Al<sub>7</sub>PAs<sub>6</sub> in Cm, Si<sub>P</sub>, 1 in 5
functional: r²SCAN
lattice constant a: 13.25 Å
lattice constant b: 4.003 Å
lattice constant c: 12.01 Å
mean distance from the doped site to its 4 nearest neighbours: 2.424 Å
change in volume per atom: 0.430 %

Co<sub>2</sub>FeIn intermetallic in Immm
functional: r²SCAN
bulk modulus: 164 GPa

SrAuSbTe<sub>3</sub> (0 1 0) surface in P2<sub>1</sub>/m, 11.0 Å film
functional: HSE
ionization energy: 4.96 eV

IrPdCuGa intermetallic in F-43m, (1 1 0)-oriented surface, 4.2 Å film
functional: r²SCAN
density of states within about 0.2 eV of the Fermi level: 0.756 states/eV per atom

arsenopyrite-type IrN<sub>2</sub>, Al<sub>N</sub> (site 1 of 2), 1 in 24
functional: GGA-PBEsol
substitution energy: 2.94 eV

sodium magnesium aluminum sulfide NaMg<sub>2</sub>AlS<sub>4</sub> in I-42m, Si<sub>Al</sub>, 1 in 8
functional: MACE-MPA-0+D3(BJ) (machine-learned potential)
remark: doubtful: it relaxed to a cell whose proportions differ from the given one's by over 8%
substitution energy: 2.06 eV

CoNi<sub>4</sub>Al<sub>5</sub> intermetallic in C2/m
functional: r2SCAN+rVV10
density of states within about 0.2 eV of the Fermi level: 0.473 states/eV per atom

W2VReS8 in Pmm2, P substituting for S (site 4 of 4), 1 in 16
functional: r2SCAN+D3(BJ)
substitution energy: 1.80 eV

Ti2Zn5Sn in Pbam, Mo substituting for Ti, 1 in 8
functional: r²SCAN
lattice constant a: 5.618 Å
lattice constant b: 11.20 Å
lattice constant c: 3.931 Å
mean distance from the doped site to its 12 nearest neighbours: 2.792 Å
change in volume per atom: -0.621 %

In<sub>5</sub>NP<sub>3</sub>As (11-20) surface in R3m, 4.1 Å film
functional: TM
electron affinity: 3.69 eV

AlGeTe<sub>3</sub> in Cmc2<sub>1</sub>
functional: r2SCAN+rVV10
lattice constant a: 4.051 Å
lattice constant b: 21.55 Å
lattice constant c: 6.910 Å
density: 5.312 g/cm³
mean distance to the nearest neighbour: 2.661 Å
mean spacing of the layers: 10.77 Å

ZrPdAg intermetallic in P4/nmm, zirconium-site vanadium, 1 in 8
functional: r2SCAN+SOC
density of states within about 0.4 eV of the Fermi level: 0.541 states/eV per atom